Calculated properties

Calculations on La2 Ni1 O6 Os1 [R-3] with r2SCAN+U yield a net magnetic moment of 0.00 μB/atom. With r2SCAN+U+rVV10, we obtain for B1 Cl6 Cu2 [Ibam] a net magnetic moment of 0.00 μB/atom. With r2SCAN+U, we obtain for Al4 Fe1 O7 [Cmcm] a net magnetic moment of 0.00 μB/atom. With r²SCAN, we obtain for O6 Pb2 Sb1 Yb1 [C2/m] a net magnetic moment of 0.10 μB/atom. Calculations on Br6 Cu2 Rh1 [C2/m] with r2SCAN+U+rVV10 yield a net magnetic moment of 0.11 μB/atom. With r²SCAN, we obtain for gadolinium indate (GdInO3) [Pnma] a net magnetic moment of 0.00 μB/atom. With r2SCAN+rVV10, we obtain for KLiPu2Cl8 [P2/m] a net magnetic moment of 0.00 μB/atom. With r²SCAN, we obtain for Sr13Al14 [C2/m] a net magnetic moment of 0.04 μB/atom. Calculations on Ga1 Mn1 Zr2 [P4/mmm] with r²SCAN yield a net magnetic moment of 0.00 μB/atom. Calculations on Ba1 Ca2 Zn1 [P4/mmm] with r²SCAN yield a net magnetic moment of 0.00 μB/atom. Calculations on F6 Mo1 Na1 Rb2 [Fm-3m] with r2SCAN+U yield a net magnetic moment of 0.30 μB/atom. Calculations on Hf4 Mn1 Sb2 Zr1 [I4/mcm] with r²SCAN yield a net magnetic moment of 0.22 μB/atom.